Task: estimate the ωB97M-V/SMD//B3LYP-D4 result for the first intermediate (INT1) of the SiH(GeH3)(SiH3)-GeH3 + HF2⁻ reaction in water (Si–Ge bond cleavage, cluster model of SiGe) (3 further explicit waters, etchant at 1 mol/L, associative path; at this point: adduct).
Answer: Si-Ge Wiberg bond order (bond to the leaving group) 0.72, intrinsic atomic orbital charge on the central Si 0.46 e, intrinsic atomic orbital charge on the leaving Ge -0.02 e and Si-F Wiberg bond order (new bond) 0.30

Q: What does ωB97M-V/SMD//B3LYP-D4 give for the intermediate in the aqueous oxidation of the Si-Ge bond of Si(GeH3)(OH)2-GeH3 (a cluster model of SiGe) by HOCl (3 further explicit waters, etchant at 1 mol/L, multistep oxidation; at this point: adduct)?
A: The Si-Ge Wiberg bond order (bond to the leaving group) is 0.82, the intrinsic atomic orbital charge on the central Si is 1.20 e and the intrinsic atomic orbital charge on the leaving Ge is 0.14 e.

Task: estimate the ωB97M-V/SMD//B3LYP-D4 result for the second transition state in the aqueous cleavage of the Si-Ge bond of SiH2(OH)-Ge(SiH3)3 (a cluster model of SiGe) by F⁻ (3 further explicit waters, etchant at 1 mol/L, associative path; at this point: Si-Ge breaks).
Answer: Si-Ge Wiberg bond order (bond to the leaving group) 0.66, intrinsic atomic orbital charge on the central Si 1.15 e and intrinsic atomic orbital charge on the leaving Ge -0.40 e